Simulation summary

Compound; Case; Method; Transition-state interatomic distance of the Al–O bond made in the reaction [Å]; Transition-state interatomic distance of the C–Zn bond made in the reaction [Å]; Transition-state interatomic distance of the Al–C bond broken in the reaction [Å]; νi(TS), lower bound [cm^-1]
pristine wurtzite ZnO(10-10); reaction AlMe3 → AlMe2* + Me* (dissociative adsorption), 1.34 nm² cell; r2SCAN+rVV10; 2.45; 1.94; 4.05; 115